Task: estimate the linear response in r²SCAN result for Th4Si3Te2 [P-3m1, #164].
Answer: r2SCAN electron-phonon coupling strength 0.27

Q: What does G0W0 with spin-orbit coupling give for KAuF2 [I4/mcm, #140]?
A: The calculated band gap is 3.1 eV.